Simulation summary

According to PBEsol, a substitutional Se impurity at the O site (site 4 of 4) in FeNaSO4F (space group P-1, triclinic) (1 of 16 replaced) has a total spin moment ms of the cell of 0.000 Bohr magnetons and a maximum local spin moment of 3.403 Bohr magnetons. According to SOGGA, a VZr2Si2(100) slab (space group P4/mbm, tetragonal) (13.3 Å slab) has a work function φ of 3.7 eV. According to HSE06, a (100) film of Zr2PdNi2 (about 10 Å thick (on the ordered crystal's own axes), with Fe for the outermost Ni) has a net magnetic moment μ of 0.3 μB/atom. At the PBEsol level, a neutral Se vacancy in KFeSSe (space group P2) (32-atom cell) (remark: doubtful: it relaxed to a cell whose proportions differ from the given one's by over 8%) shows a total spin moment ms of the cell of 0.000 Bohr magnetons and a maximum local spin moment of 2.617 Bohr magnetons. At the r²SCAN level, Hf2Si (space group I4/mcm, tetragonal) shows a unit-cell parameter a of 6.559 angstrom and a unit-cell edge length c of 5.169 angstrom. Measurements on it find a = 6.48, c = 5.21 Å (tetragonal). According to r²SCAN, the neutral Y vacancy in Zn3PdY3Si2 (space group P31m, trigonal) (27-atom cell, chemical potentials of the pure elements) has an E_f of 3.8 eV. According to HSE06, V5TaN10 (space group Cm, monoclinic) (remark: doubtful: it includes the strain energy of another functional's geometry) has an enthalpy of mixing ΔH_mix from the Cmcm end members Ta3N5 and V3N5 of 27.08 meV/atom. At the r²SCAN+rVV10 level, Al substituting for In (site 5 of 5) in In5Ga3TeSe7 (space group P3m1) (1 in 15) shows a theoretical largest spacing between adjacent energy levels near the Fermi level of 0.280 eV and a theoretical E_gap (HOMO-LUMO) of 0.280 eV.